First-principles data

PBEsol gives the neutral indium vacancy (site 2 of 2) in monoclinic Sc3In3Ga2N8 (space group C2/m, monoclinic) (48-atom host supercell) (remark: doubtful: the moment doesn't fit the electron count, so bands are partly filled on this k-mesh) a net μ_spin per cell of 1.112 Bohr magnetons and a largest atomic spin magnetic moment of 0.116 Bohr magnetons.
PBEsol predicts that a neutral Mo vacancy in a sheet of CoTeMoO6 (36-atom cell) (remark: not the ground state) has a net μ_spin per cell of 14 Bohr magnetons and a largest atomic spin magnetic moment of 2.545 Bohr magnetons.
PBEsol predicts that Pb substituting for Ga (site 1 of 2) in CdGa2Se2Te2 (space group P1) (10% Pb) has a net μ_spin per cell of 0.992 Bohr magnetons and a largest atomic spin magnetic moment of 0.124 Bohr magnetons.
HLE16 gives a neutral O vacancy (4-fold site) in CuTi2O5 (space group C2/c) (32-atom cell) (remark: doubtful: the moment doesn't fit the electron count, so bands are partly filled on this k-mesh) a net μ_spin per cell of 1.299 Bohr magnetons and a largest atomic spin magnetic moment of 0.353 Bohr magnetons.
r2SCAN+rVV10 gives lithium substituting for tin in stannite CZTSe (sublattice concentration 1/4) (remark: doubtful: the moment doesn't fit the electron count, so bands are partly filled on this k-mesh) a net μ_spin per cell of 1.587 Bohr magnetons and a largest atomic spin magnetic moment of 0.091 Bohr magnetons.
r2SCAN+rVV10 gives the neutral oxygen self-interstitial in rhombohedral Y6IrO12 (space group R-3, rhombohedral) (38-atom host supercell) a net μ_spin per cell of 6 Bohr magnetons and a largest atomic spin magnetic moment of 1.385 Bohr magnetons.
optB88-vdW gives chlorine substituting for selenium (site 1 of 3) in monoclinic BaYBSe4 (space group P21/m, monoclinic) (sublattice concentration 1/16) a net μ_spin per cell of 1 Bohr magnetons and a largest atomic spin magnetic moment of 0.307 Bohr magnetons.
PBEsol predicts that hexagonal Mn3Al10 (space group P63/mmc, hexagonal) has a net μ_spin per cell of 3.829 Bohr magnetons and a largest atomic spin magnetic moment of 0.751 Bohr magnetons.